DFT results

| Formula | System | Method | Remark | Binding energy against the free atom (positive if bound) [eV] |
|---|---|---|---|---|
| Fe on 1L 1T-PtSe₂ (one adsorbed atom) | not reacted with the substrate | DFT-PBEsol | the same calculation in r2SCAN+rVV10 missed its lab check; rests on an intact structure that is metastable against reacting with the surface | 2.83 |
| single Pd adatom on clean Si(100)-p(2×2) with buckled dimers | not reacted with the substrate | HSE06+D3(BJ)//r²SCAN+rVV10 | the same calculation in r2SCAN+rVV10 missed its lab check; an atom lies within the surface; the intact adatom is only metastable | 3.85 |
| a single Sb adatom on bare GaAs(110) | unreacted with the surface | r²SCAN+rVV10 | this method missed its lab check | 1.91 |
| one Sn atom adsorbed on a monolayer of h-BN | not reacted with the substrate | rev-vdW-DF2 | the same calculation in r2SCAN+rVV10 missed its lab check; the program warned about an electronic state | 0.52 |
| single Ta atom adsorbed on monolayer MoSe₂ | not reacted with the substrate | HSE06+D3(BJ)//r²SCAN+rVV10 | the same calculation in r2SCAN+rVV10 missed its lab check; rests on an intact structure that is metastable against reacting with the surface | 2.52 |
| single Al adatom on bare rutile TiO2(110) | not reacted with the substrate | DFT-PBEsol | the same calculation in r2SCAN+rVV10 missed its lab check; an atom lies within the surface; the intact adatom is only metastable; the program warned about an electronic state; depends on the slab's thickness | 5.20 |
| Pd adatom on Ti(0001) | not reacted with the substrate | DFT-PBEsol | the same calculation in r2SCAN+rVV10 missed its lab check; the program warned about an electronic state; the slab's magnetism may be an artefact | 5.44 |
| a single Pd adatom on 4H-SiC(0001), with one H on each top Si atom | including any reaction with the surface | rev-vdW-DF2 | the same calculation in r2SCAN+rVV10 missed its lab check; it reacts with the surface, and a lower structure may well be missing | 2.44 |